With r2SCAN+rVV10, we obtain for C14H14N4O3S [P21] a formation energy of -0.23 eV/atom. Calculations on RbKHF [R3m] with DFT (r2SCAN) yield a formation energy of -1.58 eV/atom. With DFT (r2SCAN), we obtain for Au1 Ca1 Rh1 [Imma] a formation energy of -0.58 eV/atom. With DFT (r2SCAN), we obtain for K2 O8 S2 Sn1 [R-3m] a formation energy of -1.78 eV/atom.